Compound; System; Theory; Mean length of the Sc–O bonds to the ligand's carboxyl donors [Å]; Average Sc–OH₂ bond length [Å]; Number of H-bonds donated by the solute to the outer waters; Number of solute–outer water hydrogen bonds with the solute as acceptor
[Sc(C3H2O4)2(H2O)2]⁻ anion in water; "octahedral, singlet, ligand bound by 4 carboxyl O; ligand, in any protonation state: malonate"; B3LYP-D4/C-PCM with 12 explicit outer waters; 2.091; 2.147; 4; 8